Y5Ru2Rh (I4/mcm, tetragonal) by r2SCAN -> imaginary part of the dielectric constant due to interband transitions at 3 eV 17, imaginary part of the dielectric constant due to interband transitions at 5 eV 4.7
Y3MgIr2PdZn2 (Amm2, orthorhombic) by r2SCAN -> imaginary part of the dielectric constant due to interband transitions at 0.5 eV 70, imaginary part of the dielectric constant due to interband transitions at 0.75 eV 46, imaginary part of the dielectric constant due to interband transitions at 1 eV 38, imaginary part of the dielectric constant due to interband transitions at 1.25 eV 36, imaginary part of the dielectric constant due to interband transitions at 1.5 eV 31, imaginary part of the dielectric constant due to interband transitions at 2 eV 17
ordered Ba0.5Sr0.5CuSb (P-3m1, trigonal) by r2SCAN+rVV10 -> imaginary part of the dielectric constant due to interband transitions at 0.5 eV 0.13, imaginary part of the dielectric constant due to interband transitions at 0.75 eV 0.01, imaginary part of the dielectric constant due to interband transitions at 1 eV 0.08, imaginary part of the dielectric constant due to interband transitions at 1.25 eV 0.59, imaginary part of the dielectric constant due to interband transitions at 1.5 eV 5.3, imaginary part of the dielectric constant due to interband transitions at 2 eV 19
Au4Zn5Al (C2/m, monoclinic) by r2SCAN -> imaginary part of the dielectric constant due to interband transitions at 3 eV 9.3, imaginary part of the dielectric constant due to interband transitions at 5 eV 3.2